Simulation summary

When InAl$_3$Ga$_2$N$_6$ (space group Cm) is calculated with DFT-r2SCAN, the mean interatomic distance between gallium and its 4 nearest neighbouring atoms is 1.968 Å and the mean interatomic distance between aluminum and its 4 nearest neighbouring atoms is 1.887 Å.
When CdBePH (space group P3m1) is calculated with r2SCAN+D3(BJ), the theoretical energy gap is 0.00 eV.
When Pb$_4$C$_3$Ge (space group I$\bar{4}$2m) is calculated with PET-MAD-S 1.6 (machine-learned potential), the G$_H$ is 36.27 GPa, the Hill-averaged Young's modulus is 92.51 GPa, the elastic stiffness coefficient c$_{11}$ is 102.2 GPa, the elastic stiffness coefficient c$_{12}$ is 51.49 GPa, the elastic stiffness coefficient c$_{13}$ is 52.79 GPa and the elastic stiffness coefficient c$_{33}$ is 99.43 GPa.
When MgHfCu4 (space group F-43m) is calculated with DFT-PBEsol, the average DOS within approximately ±0.2 eV of the Fermi level is 0.351 states/eV per atom, the G$_H$ is 66.93 GPa, the Hill-averaged Young's modulus is 172.4 GPa, the elastic stiffness coefficient c$_{11}$ is 206.1 GPa, the elastic stiffness coefficient c$_{12}$ is 100.2 GPa and the elastic stiffness coefficient c$_{44}$ is 78.30 GPa.
When Rb$_6$Au$_2$IBr$_3$ (space group C2) (on the lattice of Cs6Au2IBr3) is calculated with DFT-r2SCAN (remark: without LO-TO splitting), the highest phonon wavenumber at q = 0 (without LO–TO splitting) is 75 cm⁻¹.
We ran DFT (LDA) on BiSbSeTe2 (space group P2/m) and found that its average volume per atom is 30.1 Å3/atom.
We ran TPSSh on Sc$_2$Al$_3$N$_5$ (space group Imm2) and found that its theoretical minimum direct band gap is 3.457 eV.
When RbLi2F3 (space group Immm) is calculated with HSE06+BSE, the ground-state direct-exciton binding energy is 1.686 eV, the lowest bright exciton energy is 7.930 eV and the refractive index n at 589 nm with electron-hole interaction is 1.530.
When Tl$_2$Ga$_2$STe$_3$ (space group P3m1) is calculated with rVV10, the bulk elastic modulus is 26 GPa.
We ran HISS+SOC on HfZrRh$_6$ (space group P4/mmm) and found that its average volume per atom is 14.8 Å3/atom.
When CaSiTeO$_6$ (space group P$\bar{6}$c2) is calculated with DFT-HSE06, the theoretical minimum direct band gap is 5.645 eV.
When 3R-molybdenum diselenide (space group R3m) (+1.2% biaxial strain in the (0001) plane) is calculated with r2SCAN+rVV10, the strain energy is 4.002 meV atom⁻¹ and the ⟨σ$_∥$⟩ (tension positive) is 2.560 GPa.
We ran DFT (LDA) on MgLaCuP$_2$ (space group P3m1) (-2.4% biaxial strain in the (11-20) plane, other dimensions held) and found that its theoretical energy gap is 0.39 eV.
We ran ωB97X on Ga$_4$TeS$_3$ (space group P3m1) and found that its theoretical minimum direct band gap is 5.175 eV.
We ran DFT-HSE06 on SbRh$_3$ (space group Pm$\bar{3}$m) (+2.4% biaxial strain in the (001) plane) and found that its average DOS within approximately ±0.2 eV of the Fermi level is 0.261 states/eV per atom, its avg. Fermi velocity v$_F$ is 4.847 10⁵ m/s, its strain energy is 19.77 meV atom⁻¹ and its ⟨σ$_∥$⟩ (tension positive) is 8.436 GPa.
We ran HSE12 on MgCdS$_2$ (space group R3m) and found that its theoretical minimum direct band gap is 3.292 eV.